Computed values

Crystal  Symmetry  System  Method  Result
InAgSr  P31m  gold incorporated on the silver sublattice (next to 3 In and 6 Sr), 1 in every 9 substituted  r²SCAN-L  density of states within about 0.4 eV of the Fermi level 0.585 states/eV per atom
AlPdPt<sub>2</sub>  P4/mbm  neutral antisite palladium on the aluminum sublattice, 32-site supercell  HSE03  density of states within about 0.4 eV of the Fermi level 0.568 states/eV per atom
L12 Ni<sub>3</sub>Cr  -  -  DFT-PBEsol  density of states within about 0.4 eV of the Fermi level 1.199 states/eV per atom; spin polarisation near the Fermi level 65.96 %; largest spin moment on one atom 2.008 μB
Fe3Co3Ga2  Pmmm  -  DFT (LDA)  density of states within about 0.4 eV of the Fermi level 0.903 states/eV per atom; spin polarisation near the Fermi level -23.19 %; largest spin moment on one atom 2.608 μB
Pd<sub>2</sub>PtY<sub>3</sub>Mg<sub>3</sub>  P31m  silver incorporated on the magnesium sublattice, 1 in every 9 substituted  r²SCAN+SOC  density of states within about 0.4 eV of the Fermi level 0.659 states/eV per atom
Y<sub>2</sub>Mg<sub>3</sub>  P4/mmm  neutral yttrium monovacancy (8-fold site), 40-site supercell  DFT-HSE06  density of states within about 0.4 eV of the Fermi level 0.663 states/eV per atom
RuMn<sub>7</sub>Ta<sub>4</sub>Hf<sub>4</sub>  P-43m  -  DFT-PBEsol  density of states within about 0.4 eV of the Fermi level 0.723 states/eV per atom; spin polarisation near the Fermi level -16.35 %; highest zone-centre vibration of the computed cell 272.5 cm⁻¹; largest spin moment on one atom 0.280 μB; energy of mixing from HfTaMn2 and HfTaRu2 in the Fm-3m structure -15.12 meV/atom
Ru<sub>3</sub>ZrC  Pm-3m  -  r²SCAN+D3(BJ)  density of states within about 0.4 eV of the Fermi level 0.308 states/eV per atom